Calculated properties

Formula; Functional; Remark; Forward barrier from the local minimum just before the transition state [eV]; Reverse barrier from the local minimum just after the transition state [eV]
CH₂NH₂* → CH₂NH* + H* reaction on Ni₂Al₃(10-11); non-spin-polarized r2SCAN+rVV10//rev-vdW-DF2 in VASP; "the same calculation in rev-vdW-DF2 missed its lab check; these minima needn't be the lowest"; 1.192; 0.818
step in which adsorbed CHCHCCHCCH and adsorbed O react to give adsorbed CHCCHCCHC and adsorbed OH on Rh(100); non-spin-polarized r2SCAN+rVV10//rev-vdW-DF2 in VASP; "the same calculation in rev-vdW-DF2 missed its lab check; these minima needn't be the lowest"; 0.687; 0.466
decomposition of *AlH(CH₃) to *AlH and *CH₃ over RuAl(110); non-spin-polarized r2SCAN+rVV10//rev-vdW-DF2 in VASP; "the same calculation in rev-vdW-DF2 missed its lab check; these minima needn't be the lowest"; 1.554; 0.956
COH* → CO* + H* on Pt(111); non-spin-polarized r2SCAN+rVV10//rev-vdW-DF2 in VASP; "the same calculation in rev-vdW-DF2 missed its lab check; these minima needn't be the lowest"; 0.986; 1.270